Computed values

Formula & Symmetry & Theory & Volume [Å³/atom] \\
\hline
GaSc2N3 & P-3m1 & PBE & 10.9 \\